Formula & System & Method & Mean bond length around Ca [Å] \\
\hline
vacancy-compensated Ca-doped Pca2₁ HfO$_2$, Ca on 6.25% of cation sites and vacancies on 3.12% of O sites & (001) epitaxial film, -2% biaxial strain, alloy modeled by one Hf$_{30}$Ca$_2$O$_{62}$ SQS & r2SCAN+rVV10 & 2.283 \\